With r²SCAN+rVV10 with HSE06 band edges, we obtain for C on As's site in SrCa8As6 (R-3) a unpaired electrons (charge +1) of 2, a unpaired electrons (charge 0) of 1 and a unpaired electrons (charge -1) of 0.00. With r²SCAN+rVV10, we obtain for a GeS(100) slab (P4/nmm) (GeS termination above GeS) a tensile surface stress averaged over directions of 1.5 N/m. Calculations on Mg on the Hf site complexed with Si on the Hf site in ordered Hf₀.₅Zr₀.₅O₂ (Pc) (long-range-ordered alloy) with PBE0 (remark: some electrons of Mg_Hf–Si_Hf(-4) may be the host's own; Mg_Hf–Si_Hf(-4) may not be converged; some electrons of Si_Hf(-2) may be the host's own) yield a binding energy (positive if they attract) (Mg_Hf(-2) + Si_Hf(-2) → Mg_Hf–Si_Hf(-4)) of -0.05 eV. With r²SCAN with HSE06 band edges, we obtain for Al on Be's site in Be2GeSiAs4 (I-4) (site 2c at 0 0.5 0.25, in the growth that favours it most) a formation energy with Fermi level at valence band top (charge +1) of -0.14 eV and a formation energy with Fermi level at valence band top (charge 0) of 1.08 eV.